Calculated properties

Crystal & Space group & Case & Method & Remark & Surface formation energy [J m-2] \\
\hline
AsCuHfSi & P4/nmm & (111) face & r²SCAN & - & 1.5 \\
nickel indium arsenide Ni$_7$InAs$_2$ & I4/mmm & (105) face, spin-paired calculation & r²SCAN+rVV10 & - & 1.8 \\
palladium telluride Pd$_3$Te & I-4 & (231) face & r²SCAN+rVV10 & - & 1.1 \\
Tb-Ni-Ga compound TbNiGa & Pnma & (201) face, spin-paired calculation & r²SCAN & perhaps lowered by a distortion & 1.4 \\
Na4Ge2Te5 & P-1 & (201) surface & r²SCAN & - & 0.2 \\
strontium hafnium sulfide Sr$_2$HfS$_4$ & Pbam & (111) face & r²SCAN & - & 0.5 \\
lanthanum palladium antimonide LaPd$_2$Sb$_2$ & P4/nmm & (112) face & r²SCAN & - & 0.7 \\
Sc6SbSe4 & Cmcm & (001) surface & GGA-PBEsol & - & 0.9 \\
AsNiO$_3$ & P1 & (-121) face & r²SCAN+U & - & 0.8 \\
AlO$_6$TeY & P-31c & (10-10) face & r²SCAN & - & 1.4 \\
yttrium hafnium nitride YHf$_2$N$_3$ & P-3m1 & (0001) face & r²SCAN & - & 2.2 \\
Ho-Fe-Co compound HoFeCo & Imma & (011) face & r²SCAN & - & 1.7 \\